HfZrCu3 [Cmcm], (010) surface, 12.6 Å film / vdW-DF3-opt2 / work function: 3.70 eV